With WC, we obtain for AsMn$_3$Ni$_3$P$_2$ (space group P$\bar{6}$) a density of states within about 0.2 eV of the Fermi level of 0.648 states/eV per atom, a spin polarisation near the Fermi level of -55.10 % and a largest spin moment on one atom of 2.352 μB.